First-principles data

Sr2Ca2Bi2O (Imm2), (100) surface, 9.6 Å film | PET-OMat-S (machine-learned potential) | surface energy 0.56 J/m2
tetragonal scheelite bismuth vanadium tetraoxide (No. 88), neutral bismuth on the vanadium site, simulation box of 24 atoms | DFT-PBEsol | mean outward shift of the defect site's first shell of neighbours 0.269 Å | largest shift of a host atom 0.313 Å
germanium(II) telluride (100) (No. 62), t_film = 6.0 Å | PBE+SOC | electron affinity 3.34 eV; vs expt.: GeTe (R3m): electron affinity 4.2 eV (2e+20 carriers per cm³, from Al-Al2O3-GeTe junction, tunnelling)
ScInO₃ (11-20) (No. 161), t_film = 10.8 Å | DFT (LDA) (remark: doubtful: it includes the strain energy of another functional's geometry) | surface energy 1.61 J/m2
Ta₃NbAs₄P₄ (No. 8) | DFT-PBE | density of states within about 0.4 eV of the Fermi level 0.131 states/eV per atom | energy of mixing from NbAsP and TaAsP in the Cm structure 4.379 meV/atom
HP3-silicon(IV) sulfide (110), t_film = 7.8 Å | DFT (r2SCAN) | electron affinity 4.29 eV
MnSb₄ (No. 12) | RPBE | density of states within about 0.2 eV of the Fermi level 0.524 states/eV per atom | spin polarisation near the Fermi level -20.74 % | largest spin moment on one atom 2.832 μB
SrPtSi (001) (No. 198), t_film = 6.5 Å | WC (remark: doubtful: it includes the strain energy of another functional's geometry) | surface energy 1.35 J/m2